OH-terminated amorphous Al2O3 (7.2 OH nm⁻²) was studied in r²SCAN ΔSCF on r²SCAN+rVV10 geometries (remark: one small patch, and a learned potential made the glass; the surface is metastable, as it has a lower form; its calibration, in a metal, may not carry over), where its core-level Al 2p3/2 binding energy (interior line, about 5 Å deep, from the vacuum level, calibrated to one measured line) equals 79.20 eV.
Within DD-RSH-CAM, an In-on-Ge substitution in zinc blende GeSi (remark: a further charge may be stable; this method missed its lab check) is found to have a highest stable charge of 0.00 e and a lowest stable charge of -1 e.
Within HSE06 (partly with r²SCAN force constants) + T-matrix and Boltzmann transport, P on B's site in BN in F-43m (charge +1, 1 unpaired electron, no free-carrier scattering, 1e20 defects/cm³) (remark: the same calculation in r2SCAN missed its lab check on dopants that give free carriers; the defect's scattering is probably a little low; leaves out scattering by the defect's spin or reorientation) is found to have a reduction of the lattice thermal conductivity at 300 K of 45 % and an added thermal resistivity at 300 K of 0.90 m K/kW.
Manganese replacing copper at the 60-degree (1/2)⟨110⟩ dislocation in copper (Cu) in Fm-3m, cubic (b = 1/2⟨110⟩, line direction ⟨110⟩, slip plane (111), defect spacing of 7.6 Å along the line) was studied in DFT (PBEsol), where its distance from Mn to its nearest atom (in the bulk) equals 2.53 Å, its Löwdin charge of Mn (in the bulk) equals 0.18 e and its Hirshfeld moment of Mn (in the bulk) equals 3.34 μB.
Within ωB97X-D3(BJ), gaseous Ge(SiH3)⁺ (singlet, cation of: (silyl)germanium) is found to have a Ge-Si distance of 2.452 Å.
the aqueous conversion of [Zr(C2H4NO2)(OH)3(H2O)] (distorted octahedral, singlet, ligand bound by 1 amine N and 1 carboxyl O) to [Zr(C2H5NO2)(OH)4(H2O)] (octahedral, singlet, ligand bound by 1 carboxyl O, protonated at amine N) (balanced by liquid water; ligand, in any protonation state: glycinate) was studied in ωB97M-V/SMD//B3LYP-D4 with no outer waters (remark: not checked against measurements), where its standard Gibbs energy change at 25 °C equals 21.9 kJ/mol.
the gas-phase ion-pair process e⁻ + PCl2(SH) → PCl2⁺ + SH⁻ + e⁻ was studied in PBE0-D3(BJ)//ωB97X-D3(BJ) (remark: not checked against measurements), where its thermochemical threshold energy at 0 K equals 9.12 eV.
A Zn atom (bonded to 5 O; 3.21 Å from the defect) at an O vacancy holding one H (charge -1; as H on metal; the missing O was bonded to 1 Ga and 2 Zn; nearest metals Zn at 1.3 Å, Zn at 1.6 Å, Ga at 1.7 Å, In at 3.1 Å and Zn at 3.5 Å) in a-InGaZnO4 at a low density of 5.24 g/cm³ was studied in LAK on r²SCAN geometries (remark: such values missed their lab check; a learned potential made the glass; metals trap two of the electrons, and in HSE06 such forms are almost never as stable as charge +1), where its quadrupole coupling C_Q of ⁶⁷Zn equals -12.1 MHz.
B on Si's site next to interstitial F in α-quartz SiO2 in P3221 (charge -1, spin 1/2, about C1 symmetry, nucleus: O with 2 Si at 1.68 to 1.85 Å, 2.01 Å from the atom with the most spin) was studied in HSE06 hybrid DFT, where its principal ¹⁷O hyperfine value (smallest in size) equals 73.0 MHz, its principal ¹⁷O hyperfine value (middle in size) equals 73.2 MHz, its principal ¹⁷O hyperfine value (largest in size) equals -183 MHz and its core-polarization part of the isotropic ¹⁷O hyperfine coupling equals 73.1 MHz.
A C atom (in C8H25HfN4; bonded to 3 H and N; one of 8 alike) of reacted Hf(NMe2)4 (turned into C8H25HfN4 (with H from the slab, on O and Ti)) on hydroxylated anatase TiO2(001) surface (4.7 terminal OH/nm²) (surface coverage 0.78 nm⁻²) was studied in PBEsol ΔSCF on r²SCAN+rVV10 geometries (remark: its lab check passed, but had no case like this; the real surface's full reconstruction is left out; other products may be lower), where its core-level C 1s binding energy (from the vacuum level of the adsorbate-free surface, calibrated to one measured line) equals 290.59 eV.
gaseous AlCl2(NEtMe) (name: dichloro(ethylmethylamido)aluminium) was studied in CCSD(T)//ωB97X-D3(BJ) (remark: not checked against measurements), where its adiabatic ionization energy equals 8.41 eV, its adiabatic electron affinity equals 0.69 eV and its anion vertical detachment energy equals 1.80 eV.
interstitial W inside the layer in free-standing monolayer 2H-WS2 was studied in r²SCAN+rVV10 (remark: a further charge may be stable), where its most stable charge with Fermi level in mid gap equals 0.00 e.
A surface Ir atom (bonded to 9 Ir, and to Cl and Si of the adsorbate; level with the adsorbate-free surface's top heavy atom) beside reacted SiH2Cl2 (split into Cl2Si (on Ir) and 2 × H (on Ir)) on clean Ir(111) (surface coverage 0.98 nm⁻²) was studied in RPBE ΔSCF on r²SCAN+rVV10 geometries (remark: its lab check passed, but had no case like this; other products may be lower), where its core-level Ir 4f7/2 binding energy (from the Fermi level, calibrated to one measured line) equals 60.45 eV and its core-level Ir 4f7/2 binding-energy shift (relative to the substrate's own line) equals -0.36 eV.
The Mg-O pair (Mg_Si–O_N) in β-trisilicon tetranitride in P63/m, hexagonal (charge 0, spin 1/2, on the N site with 3 Si at a mean 1.74 Å, about C1 symmetry, nucleus: N with 3 Si at 1.74 to 1.77 Å, 2.85 Å from the atom with the most spin) was studied in HSE06 hybrid DFT, where its isotropic ¹⁴N hyperfine coupling a equals 6.45 MHz, its axial ¹⁴N hyperfine coupling b (A∥ = a + 2b) equals 5.19 MHz, its quadrupole coupling eQVzz/h of ¹⁴N equals -1.43 MHz, its field-gradient asymmetry η equals 0.08, its net spin on the atom (in its Voronoi cell) equals 0.090 electrons and its net s spin on the atom (in its PAW sphere) equals 0.003 electrons.
the gas-phase dissociative ionization e⁻ + HfCl3(dmp) → HfCl3⁺ + dmp + 2 e⁻ (dmp: 3-dimethylaminopropyl) was studied in r²SCAN-D4//ωB97X-D3(BJ) (remark: not checked against measurements), where its thermochemical threshold energy at 0 K equals 11.65 eV.
Within LC-ωPBE-D3(BJ)/SMD//B3LYP-D4, OH⁻-mediated Si–Si scission of SiH(GeH3)(SiH3)-SiH3 (a cluster representing SiGe) in aqueous medium (microsolvated by 3 extra waters, 1 mol/L etchant, associative route) (remark: this method missed its lab check) is found to have a Gibbs energy of the reactant complex relative to the separated reactants (25 °C) of 35.1 kJ/mol, a Gibbs energy of the first transition state relative to the separated reactants (Si-O forms, 25 °C) of 59.7 kJ/mol, a Gibbs energy of the first intermediate relative to the separated reactants (adduct, 25 °C) of 42.7 kJ/mol, a Gibbs energy of the second transition state relative to the separated reactants (Si-Si breaks, 25 °C) of 81.0 kJ/mol, a Gibbs energy of the second intermediate relative to the separated reactants (with the bond broken and a new group on the center, 25 °C) of 65.5 kJ/mol and a Gibbs energy of the product complex relative to the separated reactants (25 °C) of -40.3 kJ/mol.
gaseous Zn(C14H24N)(Et) (C14H24N has SMILES Cc1c(C)c(C)[c-](CCCN(C)C)c1C) (from the crystal with space group Pna21, 4 formula units per primitive cell) was studied in rev-vdW-DF2, where its dipole moment equals 4.24 D, its mean Zn-C bond length equals 2.110 Å and its mean Zn-N bond length equals 2.348 Å.
Ordered Ge-for-Si substitution (1 per 16 Si sites) in elemental silicon (Si) in Fd-3m, cubic (Si15Ge (F-43m), uncharged cell, stretched in the [111] direction with all other strains free to relax) was studied in RPBE, where its true tensile stress (at 1% tensile strain) equals 1.69 GPa, its true tensile stress (at 2.5% tensile strain) equals 4.12 GPa, its true tensile stress (at 5% tensile strain) equals 7.89 GPa, its true tensile stress (at 7.5% tensile strain) equals 11.2 GPa, its true tensile stress (at 10% tensile strain) equals 14.0 GPa and its true tensile stress (at 12.5% tensile strain) equals 16.1 GPa.
the gas-phase dissociation HfPhCl3⁺ → HfPhCl2⁺ (rearranged) + Cl was studied in ωB97M-V//ωB97X-D3(BJ) (remark: not checked against measurements), where its dissociation energy at 0 K equals 3.03 eV.
Within optB88-vdW on rev-vdW-DF2 geometries, an ordered monolayer of the phosphonic acid C8H19O3P (R-PO(OH)2 → RPO3* + H2, R = octyl) on clean W(110) (remark: this kind of calculation missed its lab check) is found to have a packing density with the lowest energy per molecule (out of 3.54, 4.04 and 4.72) of 4.72 molecules/nm².
anatase TiO2 with 1 Al for Ti and 1 Cl for O in 16 formula units (lowest arrangement found, stress-free) was studied in DFT-LDA (remark: the same calculation in r2SCAN+rVV10 missed its lab check; the rutile cell can't hold a distortion that may lower it; these methods wrongly put other TiO2 phases below rutile), where its energy relative to the rutile phase equals 2.2 meV per formula unit.
A Si atom (bonded to 3 Si at 2.36 to 2.38 Å and 1 Ge at 2.38 Å; 2.6 Å from the defect's centre; 3.2 Å into the Si0.75Ge0.25 from the interface) at interstitial H (charge -1; 3.4 Å into the Si0.75Ge0.25 from the interface) in a stack of SiO2 on Si0.75Ge0.25(001) biaxially strained to the Si lattice constant was studied in PBEsol ΔSCF on HSE06 geometries (remark: atoms' shifts narrowly missed their lab check; one small model of the interface; the alloy is an ordered stand-in; the frozen core made Si's shifts 12% too large in test molecules), where its core-level Si 2p binding-energy shift (relative to the mean line inside the Si0.75Ge0.25 without the defect) equals -0.30 eV, its initial-state part of the Si 2p shift (relative to the mean line inside the Si0.75Ge0.25 without the defect) equals -0.28 eV and its final-state (screening) part of the Si 2p shift (relative to the mean line inside the Si0.75Ge0.25 without the defect) equals -0.02 eV.
the reaction RuCp2* → Ru(cyclo[CCHCHCHCH])(Cp)* + H* on Ru(0001) precovered with 5.0 O per nm² (1.59 nm² of surface per periodic cell) was studied in optB88-vdW//rev-vdW-DF2 (remark: the same calculation in rev-vdW-DF2 missed its lab check on clean surfaces' barriers), where its activation barrier from the adsorbed reactant equals 0.45 eV and its energy of the transition state less that on the clean surface, both relative to the gas equals 0.11 eV.
Within DFT (PBEsol), a 6-atom copper nucleus on the clean RuO2(110) surface (most stable flat-lying geometry) (remark: the slab's magnetism may be an artefact) is found to have a shortest Cu-Cu distance within the cluster of 2.33 Å, a shortest distance to a surface O atom of 1.91 Å, a net Bader charge on the cluster of 1.95 e, a net Hirshfeld spin moment on the cluster of 0.0 μB and an adhesion energy against the free cluster frozen in this shape (positive if bound) of 9.55 eV.